tetragonal PbV$_{2}$ in #139 by PET-OMat-S (machine-learned potential) => G$_{Hill}$ 59.43 GPa, E$_{Hill}$ 151.6 GPa, elastic stiffness constant C$_{11}$ 194.9 GPa, elastic stiffness constant C$_{12}$ 97.43 GPa, elastic stiffness constant C$_{13}$ 67.75 GPa, elastic stiffness constant C$_{33}$ 164.6 GPa
tetragonal CdGeS$_{4}$Tl$_{2}$ in #121 by PBEsol (remark: doubtful) => mean high-frequency relative permittivity 8.288, long-wavelength index of refraction (isotropic average) 2.879